{"formula": "TiNiAl5", "sg": "P4/mmm", "xc": "r2SCAN meta-GGA", "lattice constant a [Å]": 4.048, "lattice constant c [Å]": 6.497}
{"formula": "BaFeRhP2", "sg": "I-4m2", "case": "(100) surface, 3.8 Å film", "xc": "r2SCAN meta-GGA", "work function [eV]": 4.35}
{"formula": "Ta3W12Mo", "sg": "C2/m", "xc": "r2SCAN meta-GGA", "lattice constant a [Å]": 7.806, "lattice constant b [Å]": 4.508, "lattice constant c [Å]": 14.95}
{"formula": "Ti2AlC MAX phase", "sg": "P63/mmc", "case": "S substituting for C, 1 in 8", "xc": "MS0", "remark": "doubtful: it includes the strain energy of another functional's geometry", "substitution energy [eV]": 0.14}
{"formula": "Cu3Au-type TiIr3", "case": "Lu-for-Ti substitution, site fraction 1/8", "xc": "HSE06 hybrid DFT", "remark": "doubtful: it includes the strain energy of another functional's geometry", "substitution energy [eV]": 1.42}
{"formula": "CaLaRh2", "sg": "P4/mmm", "case": "neutral La-on-Ca antisite defect, calculated in a cell of 32 atoms", "xc": "r2SCAN meta-GGA", "mean outward shift of the defect site's first shell of neighbours [Å]": 0.011, "largest shift of a host atom [Å]": 0.083}
{"formula": "VNi5", "sg": "Cmmm", "case": "neutral vacancy on the vanadium sublattice, calculated in a cell of 36 atoms", "xc": "DFT (PBEsol)", "density of states within about 0.4 eV of the Fermi level [states/eV per atom]": 1.283}
{"formula": "Ti4GaGeN2", "sg": "P-6m2", "xc": "PET-OMAD-S (machine-learned potential)", "shear modulus (Hill average) [GPa]": 97.47, "Young's modulus (Hill average) [GPa]": 242.0, "elastic constant C11 [GPa]": 264.8, "elastic constant C12 [GPa]": 88.45, "elastic constant C13 [GPa]": 106.8, "elastic constant C33 [GPa]": 270.5}